Computed values

With r²SCAN, we obtain for Sr3Mn4Ge4 (space group I-43m) a ⟨q_Bader⟩(Sr) of 1.36 e, a ⟨q_Bader⟩(Mn) of 0.41 e and a ⟨q_Bader⟩(Ge) of -1.43 e.